Calculated properties

MgCu2ZnO4 (space group Pmm2)
functional: r2SCAN+D3(BJ)
mass density: 5.515 g/cm^3
avg. NN distance rNN: 1.972 Å
a-axis length: 3.780 Å
lattice parameter b: 4.019 Å
lattice parameter c: 5.565 Å
Cu-site bond length averaged over the 5 nearest neighbours: 2.056 Å

Cs2O (space group Pnnm)
functional: r2SCAN
mass density: 4.730 g/cm^3
avg. NN distance rNN: 2.844 Å
a-axis length: 6.354 Å
lattice parameter b: 7.202 Å
lattice parameter c: 4.324 Å
smallest separation between any cesium atom and another atom: 2.844 Å
experiment: Cs2O (anti-CdCl2 type, R-3m): density = 4.6 g/cm³ (powder, directly observed, not X-ray density)

Mg4In2AsPN8 (space group Pm)
functional: HSE06
mass density: 4.613 g/cm^3
avg. NN distance rNN: 1.855 Å
a-axis length: 5.272 Å
lattice parameter b: 6.506 Å
lattice parameter c: 5.718 Å
conventional-cell β: 90.13 deg

Mn3Pt4In (space group I4/mmm)
functional: PBEsol
remark: not the ground state
mass density: 14.64 g/cm^3
avg. NN distance rNN: 2.697 Å
a-axis length: 4.059 Å
lattice parameter c: 14.60 Å
Pt-site bond length averaged over the 12 nearest neighbours: 2.776 Å